Calculated properties

Q: What does PET-OMat-S (machine-learned potential) give for the (11-20) AgBiAsI surface (R3m) (12.5 Å slab) (remark: doubtful: the cells may differ in a second way, such as a distortion that only some of them made, so their differences needn't come from the stated change)?
A: The specific surface energy is 0.1 J/m^2.

Q: What does PBEsol give for the (11-20) ordered InP$_{0.5}$As$_{0.5}$ surface (R3m) (6.3 Å slab)?
A: The specific surface energy is 0.6 J/m^2.